Simulation summary

| crystal | method | remark | rate per path of hopping in the easiest direction (25 °C) [s⁻¹] | rate per path of hopping in the easiest direction (100 °C) [s⁻¹] | rate per path of hopping in the easiest direction (250 °C) [s⁻¹] | rate per path of hopping in the easiest direction (400 °C) [s⁻¹] |
|---|---|---|---|---|---|---|
| single Co adatom on one pseudomorphic layer of Ni grown on Ru(0001) | transition-state theory on PBEsol | not checked against measurements; it's partly embedded in the top layer; the added element's arrangement is assumed | 2.4e+06 | 4.4e+07 | 1.2e+09 | 7.8e+09 |
| single Si atom adsorbed on Cu(111) | transition-state theory on RPBE with r2SCAN+rVV10's prefactor | the same calculation in r2SCAN+rVV10 missed its lab check on barriers; only a scale, as the barrier is under 3 kT | 4.2e+11 | 6.4e+11 | 1.1e+12 | 1.4e+12 |
| a single W adatom on W(110) with Ti in a quarter of its top layer | transition-state theory on PBEsol with r2SCAN+rVV10's prefactor | not checked against measurements; the added element's arrangement is assumed | 6.4e-15 | 1.4e-09 | 0.0017 | 4.1 |
| single Co adatom on one pseudomorphic layer of Nb grown on Mo(110) | transition-state theory on RPBE with r2SCAN+rVV10's prefactor | not checked against measurements; functionals disagree on its spin; the added element's arrangement is assumed | 63000 | 2e+06 | 1e+08 | 9.1e+08 |
| a single Mo adatom on Ta(110) with Ir in a quarter of its top layer | transition-state theory on PBEsol with r2SCAN+rVV10's prefactor | not checked against measurements; the added element's arrangement is assumed | 3e-14 | 5.9e-09 | 0.0065 | 15 |